Calculated properties

- OH-terminated amorphous SiO2 (4.1 OH nm⁻²), reaction [C4H7O2]* + MoO2Cl2 → Cl* + [C4H7O2]MoO2Cl at a full inhibitor layer of butanoic acid (bound by nPrCOOH + OH* → C4H7O2* + H2O; 3.4 per nm²), less one molecule per cell,, 1.45 nm² of surface per supercell: optB88-vdW//r2SCAN+rVV10 (remark: not checked against measurements; from a constrained structure, not a true saddle; one patch of a glass that a learned potential made; the slab has a lower form) ETS relative to the separated reactants 0.65 eV, activation energy from the adsorbed state 1.49 eV